According to the study of adsorption in the RPA (on RPBE's orbitals and structures), the (001) surface of Ni2Pd4Cu3In3 in I4/mmm has a ΔE_RPA(top − best non-top site) for CO of 0.24 eV.

At the the study of adsorption in the RPA (on RPBE's orbitals and structures) level, the (001) facet of ZrNbGa₄ in C2/m, monoclinic (sites: 2) shows a ΔE_RPA(top − best non-top site) for CO of -0.49 eV.